Within DFT-LDA, GaAl3P3Sb [Cm] (remark: doubtful: it includes the strain energy of another functional's geometry) is found to have a ΔE_f of -0.36 eV atom⁻¹. Ba2MgS2BrCl [I4mm] was studied in DFT-LDA (remark: doubtful: it includes the strain energy of another functional's geometry), where its ΔE_f equals -2.19 eV atom⁻¹. Within r2SCAN meta-GGA, InB₃N₃As [P3m1, #156] is found to have a computed VBM–CBM gap of 0.00 eV. TiIr₂Au [P4/mmm, #123] was studied in r2SCAN meta-GGA, where its in-plane ρλ product equals 9.972 10⁻¹⁶ Ω m² and its ρ_0λ along c equals 12.70 10⁻¹⁶ Ω m².